| Crystal | Case | Method | Remark | Result |
|---|---|---|---|---|
| SiF4/Si(110):H, with each top-layer Si bonded to a single H | adsorbed without dissociation, 0.80/nm² | r²SCAN+rVV10 | - | energy cost of deforming the surface to its adsorbed geometry 0.00 eV; deformation energy of the adsorbate 0.00 eV; interaction energy of adsorbate and substrate frozen in their adsorbed geometries -0.19 eV; adsorption energy contribution from nonlocal vdW correlation -0.13 eV; zero-point energy change upon adsorption (ΔZPE) 0.01 eV; maximum harmonic frequency of the adsorbate 1022 cm^-1 |
| Zr(NEtMe)4 adsorbed on GaN(0001), with NH2 on three in four of the top Ga atoms and NH3 on the rest | adsorbed without dissociation, 0.95/nm² | r²SCAN+rVV10 | the slab has an unscreened polarization field | energy cost of deforming the surface to its adsorbed geometry 0.01 eV; deformation energy of the adsorbate 0.11 eV; interaction energy of adsorbate and substrate frozen in their adsorbed geometries -0.98 eV; adsorption energy contribution from nonlocal vdW correlation -0.73 eV |